Computed values

HSE06 gives O vacancy close to the Ge(001)/GeO2 interface (2.1 Å into the amorphous GeO2 from interface 1, total charge 0, reaction: Ge-Ge + HF → Ge-F + H-Ge) (remark: one path at one site in one model; not checked against measurements) an energy at the top of the minimum-energy path relative to the unreacted neutral site and isolated HF of 2.13 eV and an energy of the reaction-path end point relative to the neutral site and HF at infinite separation of 0.53 eV.

r²SCAN gives a regular Si-Si bond near the SiO2/Si(001) interface (model 2) (1.9 Å into the Si from interface 1, total charge 0, reaction: Si-Si + HF → Si-F + H-Si) (remark: one path at one site in one model; an end point may not be fully relaxed; not checked against measurements) an energy at the top of the minimum-energy path relative to the unreacted neutral site and isolated HF of 1.39 eV and an energy of the reaction-path end point relative to the neutral site and HF at infinite separation of -0.99 eV.